Calculated properties

PBE0-D3(BJ)//ωB97X-D3(BJ) gives the gas-phase dissociative ionization e⁻ + WF6(SMe2) → WF5(SMe2)⁺ + F + 2 e⁻ (remark: not checked against measurements) a 0 K thermochemical limit for the reaction of 11.66 eV. B2GP-PLYP-D3(BJ)//ωB97X-D3(BJ) predicts that the gas-phase dissociative electron attachment e⁻ + c-Si6H12 → H11Si6⁻ (SMILES [SiH]1[SiH2][SiH2][SiH2][SiH2][SiH2]1) + H (parent molecule: cyclohexasilane) (remark: not checked against measurements) has a 0 K thermochemical limit for the reaction of 1.22 eV. CCSD(T)//ωB97X-D3(BJ) gives the gas-phase dissociative electron attachment e⁻ + Al(SiMe3)Cl2 → AlCl2⁻ + SiMe3 (remark: not checked against measurements) a 0 K thermochemical limit for the reaction of 0.78 eV. ωB97M-V//ωB97X-D3(BJ) gives the gas-phase dissociative electron attachment e⁻ + SnCl2(PMe3) → SnCl2⁻ + PMe3 (remark: not checked against measurements) a 0 K thermochemical limit for the reaction of -0.52 eV. ωB97M-V//ωB97X-D3(BJ) gives the gas-phase dissociative electron attachment e⁻ + Hf(NCO)4 → Hf(NCO)3 + NCO⁻ (remark: not checked against measurements) a 0 K thermochemical limit for the reaction of 2.05 eV. r²SCAN-D4//ωB97X-D3(BJ) predicts that the gas-phase dissociative ionization e⁻ + pyrazine → C4H3N2 (SMILES [c]1cnccn1) + H⁺ + 2 e⁻ has a 0 K thermochemical limit for the reaction of 17.95 eV. ωB97M-V//ωB97X-D3(BJ) predicts that the gas-phase dissociative electron attachment e⁻ + Ni(OMe)2 → Ni(OMe)⁻ + OCH3 (remark: not checked against measurements; a ground state's spin is unsure; an electronic state is unsure) has a 0 K thermochemical limit for the reaction of 2.43 eV. ωB97M-V//ωB97X-D3(BJ) predicts that dissociative electron capture by gaseous CF₂Br₂ to give CF₂Br⁻ and atomic bromine (remark: not checked against measurements) has a 0 K thermochemical limit for the reaction of 0.38 eV.